First-principles data

ordered Sr0.5Ba0.5ZrO3 (space group #123)
functional: PBE
mass density: 5.619 g cm⁻³
mean NN distance: 2.275 Å
a-axis length: 5.949 Å
lattice parameter c: 4.204 Å
average nearest-neighbor distance at the 6-coordinate Zr site: 2.103 Å

GeMnSb2Se4Te (space group #8)
functional: r2SCAN
mass density: 5.559 g cm⁻³
mean NN distance: 2.626 Å
a-axis length: 12.76 Å
b: 5.852 Å
lattice parameter c: 9.113 Å
conventional unit-cell parameter β: 134.4 °

MoPtS4 (space group #187)
functional: rev-vdW-DF2
mass density: 6.233 g cm⁻³
mean NN distance: 2.430 Å
a-axis length: 3.263 Å
lattice parameter c: 12.12 Å
average nearest-neighbor distance at the 6-coordinate Pt site: 2.428 Å

diantimony trisulfide (Sb2S3) (space group #166)
functional: PBE+D3(BJ)
mass density: 4.780 g cm⁻³
mean NN distance: 2.705 Å
a-axis length: 3.879 Å
lattice parameter c: 27.18 Å
mean radius of the first coordination shell around the sulfur site: 2.766 Å
experiment: Sb2S3 (orthorhombic, Pnma): density 4.64 g/cm³

BN2Sc (space group #160)
functional: PBEsol
mass density: 3.545 g cm⁻³
mean NN distance: 1.700 Å
a-axis length: 2.972 Å
average nearest-neighbor distance at the 4-coordinate Sc site: 2.013 Å

Al3B2N6Y (space group #156)
functional: PBE
mass density: 3.757 g cm⁻³
mean NN distance: 1.769 Å
a-axis length: 3.039 Å
lattice parameter c: 15.22 Å
average nearest-neighbor distance at the 4-coordinate Y site: 2.155 Å

rock-salt HfC (space group Fm-3m), +3% biaxial strain in the (110) plane
functional: PBE
mass density: 11.98 g cm⁻³
mean NN distance: 2.347 Å
shortest Hf–X distance (X in the first shell): 2.347 Å
maximum first-shell Hf–neighbour separation r_max: 2.398 Å
(110) out-of-plane strain: -1.435 %
experiment: unstrained HfC (NaCl type, Fm-3m): density 12.67 g/cm³ (X-ray density)

CdCu2O3 (space group #119)
functional: PBE
mass density: 6.237 g cm⁻³
mean NN distance: 2.029 Å
a-axis length: 3.657 Å
lattice parameter c: 11.45 Å
average nearest-neighbor distance at the 4-coordinate Cu site: 1.990 Å

B2NSb (space group #156)
functional: PBE
mass density: 5.342 g cm⁻³
mean NN distance: 1.794 Å
a-axis length: 3.228 Å
lattice parameter c: 5.422 Å
average nearest-neighbor distance at the 4-coordinate Sb site: 2.203 Å

VCo2AlO6 (space group R3)
functional: PBE
remark: doubtful
mass density: 5.230 g cm⁻³
mean NN distance: 1.886 Å
a-axis length: 4.846 Å
lattice parameter c: 13.67 Å
average nearest-neighbor distance at the 6-coordinate Co site: 1.998 Å

BrNa2PTl2 (space group #99)
functional: PBE
mass density: 5.172 g cm⁻³
mean NN distance: 2.913 Å
a-axis length: 4.942 Å
lattice parameter c: 7.435 Å
mean radius of the first coordination shell around the thallium site: 3.763 Å

SrCd2Si2 (space group P-3m1)
functional: PBEsol
mass density: 5.015 g cm⁻³
mean NN distance: 2.747 Å
a-axis length: 4.464 Å
lattice parameter c: 7.073 Å
average nearest-neighbor distance at the 4-coordinate Cd site: 2.655 Å

wurtzite aluminum monophosphide (space group #186)
functional: r2SCAN
mass density: 2.348 g cm⁻³
mean NN distance: 2.367 Å
a-axis length: 3.862 Å
lattice parameter c: 6.345 Å
average nearest-neighbor distance at the 4-coordinate Al site: 2.370 Å
experiment: AlP (zincblende, F-43m): density 2.42 g/cm³ (298 K)

ordered MoS1.5Se0.5 (space group #156)
functional: rev-vdW-DF2
mass density: 5.502 g cm⁻³
mean NN distance: 2.432 Å
a-axis length: 3.200 Å
lattice parameter c: 12.49 Å
average nearest-neighbor distance at the 6-coordinate Mo site: 2.442 Å

InGa5Al2S8 (space group P3m1)
functional: PBE+D3(BJ)
mass density: 3.661 g cm⁻³
mean NN distance: 2.359 Å
a-axis length: 3.609 Å
lattice parameter c: 31.12 Å
average nearest-neighbor distance at the 3-coordinate S site: 2.359 Å

antimony sulfochloride (SbSCl) (space group #62)
functional: PBE+D3(BJ)
mass density: 4.248 g cm⁻³
mean NN distance: 2.613 Å
a-axis length: 7.839 Å
b: 3.863 Å
lattice parameter c: 9.773 Å
average nearest-neighbor distance at the 2-coordinate Cl site: 2.807 Å